With SOGGA11, we obtain for a ruthenium-for-tantalum substitution (Ru$_{Ta}$) (site 1 of 3) in Ta$_3$Nb$_2$C$_2$N$_3$ (P3m1) (1 in 12) a substitution energy E$_{sub}$ of 1.34 eV.
Calculations on Zn substituting for Pd (site 2 of 3) in Hf4RhPd3 (Pm) (1 in 12) with r²SCAN yield a substitution energy E$_{sub}$ of 1.16 eV.
Calculations on Mn substituting for Cr in Y2CrFe (R3m) (1 in 7) with r²SCAN yield a substitution energy E$_{sub}$ of -0.36 eV.
With r²SCAN, we obtain for B substituting for C (next to 6 Ti) in Ti3TaC2 (R-3m) (1 in 8) a substitution energy E$_{sub}$ of 1.24 eV.
Calculations on a nickel-for-silver substitution (Ni$_{Ag}$) in LaYAgZn (F$\bar{4}$3m) (1 in 8) with HSE yield a substitution energy E$_{sub}$ of 0.14 eV.
With N12, we obtain for an iron-for-manganese substitution (Fe$_{Mn}$) in Mg$_3$MnO$_4$ (Cmmm) (1 in 8) (remark: doubtful: it includes the strain energy of another functional's geometry) a substitution energy E$_{sub}$ of 0.85 eV.
Calculations on a palladium-for-copper substitution (Pd$_{Cu}$) in KNa$_2$Cu$_3$P$_2$ (R$\bar{3}$m) (1 in 12) with GGA-PBEsol yield a substitution energy E$_{sub}$ of -0.17 eV.
With BEEF-vdW, we obtain for a lutetium-for-titanium substitution (Lu$_{Ti}$) in Ti$_3$Sn (Pm$\bar{3}$m) (1 in 24) (remark: doubtful: it includes the strain energy of another functional's geometry) a substitution energy E$_{sub}$ of 0.41 eV.
With SevenNet-0 (machine-learned potential), we obtain for a phosphorus-for-tellurium substitution (P$_{Te}$) (5-fold site) in TaCoTe$_2$ (P2$_1$/c) (1 in 16) (remark: doubtful: it includes the strain energy of another functional's geometry) a substitution energy E$_{sub}$ of -0.79 eV.
Calculations on a tantalum-for-barium substitution (Ta$_{Ba}$) in trigonal BaSi$_2$ (1 in 9) with vdW-DF2 yield a substitution energy E$_{sub}$ of 3.00 eV.
With r2SCAN+rVV10, we obtain for a bismuth-for-sulfur substitution (Bi$_{S}$) (next to 1 Li) in Li$_2$ThTl$_2$S$_4$ (C2/m) (1 in 16) (remark: doubtful: it includes the strain energy of another functional's geometry) a substitution energy E$_{sub}$ of 3.72 eV.
Calculations on a silver-for-zirconium substitution (Ag$_{Zr}$) in 1T-ZrTe$_2$ (1 in 9) with optB88-vdW (remark: doubtful: it includes the strain energy of another functional's geometry) yield a substitution energy E$_{sub}$ of 3.81 eV.
With HSE, we obtain for Ge substituting for Ga (next to 1 As and 3 P) in InGa3P3As (Amm2) (1 in 12) (remark: doubtful) a substitution energy E$_{sub}$ of 1.89 eV.
With DFT-LDA, we obtain for an yttrium-for-scandium substitution (Y$_{Sc}$) in K$_3$ScCl$_6$ (R$\bar{3}$) (1 in 4) (remark: doubtful: it includes the strain energy of another functional's geometry) a substitution energy E$_{sub}$ of -0.43 eV.
Calculations on Mn substituting for Zr in ZrTe (P-6m2) (1 in 18) with optB86b-vdW (remark: doubtful: it includes the strain energy of another functional's geometry) yield a substitution energy E$_{sub}$ of 2.65 eV.
Calculations on Sn substituting for In (9-fold site) in La3NiIn5 (P31m) (1 in 15) with r²SCAN yield a substitution energy E$_{sub}$ of -0.39 eV.
With GGA-PBEsol, we obtain for a tin-for-aluminum substitution (Sn$_{Al}$) (next to 9 Al and 3 Zn) in Ag$_3$Zn$_2$Al$_6$ (R$\bar{3}$m) (1 in 24) a substitution energy E$_{sub}$ of 0.59 eV.
With HSE, we obtain for In substituting for Al in Al2CS (P-4m2) (1 in 16) a substitution energy E$_{sub}$ of 1.75 eV.
With r2SCAN+rVV10, we obtain for Li substituting for Ag (10-fold site) in Ag3Te2 (P2) (1 in 18) (remark: doubtful: it includes the strain energy of another functional's geometry) a substitution energy E$_{sub}$ of -1.32 eV.
Calculations on S substituting for As (8-fold site) in Nb4Rh5As5 (I-4) (1 in 15) with GGA-PBEsol yield a substitution energy E$_{sub}$ of 0.40 eV.
Calculations on a tin-for-arsenic substitution (Sn$_{As}$) in Sc$_3$As$_2$Se (C2/m) (1 in 10) with r2SCAN+D3(BJ) yield a substitution energy E$_{sub}$ of 2.33 eV.
Calculations on a chlorine-for-sulfur substitution (Cl$_{S}$) in UPS (P4/nmm) (1 in 8) with MS-B86bl (remark: doubtful: it includes the strain energy of another functional's geometry) yield a substitution energy E$_{sub}$ of 1.04 eV.
Calculations on a gallium-for-germanium substitution (Ga$_{Ge}$) in La$_4$Ge$_2$As (I$\bar{4}$2d) (1 in 8) with HSE yield a substitution energy E$_{sub}$ of 0.89 eV.
Calculations on Fe substituting for Pd in Pd2AgZn (Fm-3m) (1 in 16) with GGA-PBEsol yield a substitution energy E$_{sub}$ of 1.82 eV.